Crystal & Symmetry & Functional & Elastic shear modulus [GPa] & Young's modulus [GPa] \\
\hline
Al8Mo11ReN24 & Amm2 & DFT-r2SCAN & 200 & 488 \\
Ti3Ru6AlGe2 & Immm & DFT-r2SCAN & 123 & 315 \\